{"formula": "CuAu-ordered Ga0.5Al0.5N", "xc": "r2SCAN", "computed energy gap [eV]": 3.28}